DFT results

Within rVV10, Ga₂Te₂BrI (space group Cm, monoclinic) is found to have a calculated smallest direct gap of 0.751 eV.
Within GGA-PBEsol, SrTa₂SO₅ (space group Cm, monoclinic) (remark: doubtful) is found to have an average electron effective mass of 1.72 m0.
Within BEEF-vdW, Pd₂CuSn₄ (space group R3̄m, rhombohedral) (at 4 gigapascals) is found to have an average DOS within approximately ±0.2 eV of the Fermi level of 0.385 states/eV per atom.
Within GGA-PBEsol, KNa2SbSeS3 (space group Cm) is found to have a static dielectric constant κ of 10.4.
La2Al2SeS3 (space group Pm) was studied in r²SCAN, where its average distance from Se to the nearest atom equals 2.394 Å and its average distance from S to the nearest atom equals 2.513 Å.
Rb2Mg2H4ClF (space group I4/mmm) was studied in PBEsol+D3(BJ)-ATM (remark: doubtful: the cell and its end members may not have kept one structure), where its mixing energy relative to RbMgH₂F and RbMgH₂Cl in the P4/mmm structure equals 19.78 meV/atom.
Se₅S₃ (space group P1, triclinic) was studied in rVV10, where its minimum optical phonon frequency ω_min at the Γ point (imaginary modes negative) equals 29.71 cm-1.
Within r2SCAN+D3(BJ)-ATM, Na₃HF₂ (space group Immm, orthorhombic) is found to have an enthalpy of formation of -2.09 eV per atom.
Within r²SCAN, BaSr₂SnN (space group P4/mmm, tetragonal) is found to have an enthalpy of formation of -0.73 eV per atom.
Cd₂Zn₂S₃Se (space group Cmm2, orthorhombic) was studied in HSE, where its mean atomic volume equals 23.4 Å³ per atom.
PtNi₄ (space group I4/m, tetragonal) (-1.5% uniaxial strain parallel to [110]) was studied in MEAM (force field), where its minimum optical phonon frequency ω_min at the Γ point (imaginary modes negative) equals 166.7 cm-1.
scandium oxysulphide (space group P3̄m1, trigonal) (under biaxial strain of +1.5% in the (0001) plane) was studied in r²SCAN, where its lattice strain Δd/d0 of the (0001) planes equals -1.135 %.
Within GGA-PBEsol, LaAgCdSb₂ (space group P3m1, trigonal) is found to have a minimum optical phonon frequency ω_min at the Γ point (imaginary modes negative) of 42.14 cm-1.
Within DFT-LDA, Rb₂SiH₆ (space group Fm3̄m, cubic) is found to have a directional harmonic mean hole mass ⟨1/mh*⟩⁻¹ of 1.091 m0, a Voigt–Reuss–Hill shear modulus of 12.45 GPa, a Young's modulus (Voigt–Reuss–Hill average) of 31.89 GPa, a stiffness matrix element C11 of 38.99 GPa, a stiffness matrix element C12 of 16.84 GPa and a stiffness matrix element C44 of 13.47 GPa.
K₂HfWO₆ (space group Fm3̄m, cubic) was studied in MS-B86bl, where its calculated smallest direct gap equals 2.168 eV.
Within PET-MAD-S 1.6 (machine-learned potential), Na₄AgI₅ (space group Immm, orthorhombic) (remark: without LO-TO splitting) is found to have a highest-frequency Γ mode without LO–TO splitting of 166 cm-1.